| Formula | Space group | Theory | Remark | Result |
|---|---|---|---|---|
| monoclinic Ag2 Hg1 S3 Se1 Si1 | Cm | r2SCAN | signs depend on the cell's orientation | SHG coefficient d11 48.4 pm/V; SHG coefficient d13 29.1 pm/V; SHG coefficient d31 27.6 pm/V; SHG coefficient d32 -16.4 pm/V; SHG coefficient d12 6.73 pm/V; SHG coefficient d33 5.66 pm/V |
| monoclinic O14 P4 Pb1 Pd1 Si1 | P21/m | HSE06 | - | clamped-ion dielectric permittivity ε(∞) 3.10; RI 1.76; n_max − n_min 0.083; normal-incidence reflectance below the band gap 0.076; electronic polarizability volume 24.7 Å³ per formula unit |